Simulation summary

ilmenite-type zinc metagermanate [R3̄]; PET-MAD-S 1.6 (machine-learned potential); volume 9.9 Å³/atom
Hg3SnPb2As3Sb3 [Cm]; r2SCAN meta-GGA; volume 32.7 Å³/atom
Rb2CsYF6 [Fm-3m]; DFT (PBEsol); volume 23.6 Å³/atom
neptunium phosphide (NpP) [Pm3̄m]; mBEEF; volume 18.7 Å³/atom
Hf₂V₂SiGe [Fmm2]; MACE-MPA-0 (machine-learned potential); volume 16.3 Å³/atom
YbPd₂Pt [P4/mmm], +1.6% (001) biaxial strain; SCAN+rVV10; volume 15.9 Å³/atom
Zr₄FeNi [I422]; mBEEF; volume 18.3 Å³/atom
Mg₆S₂SeTe₃ [P3m1]; r2SCAN meta-GGA; volume 28.4 Å³/atom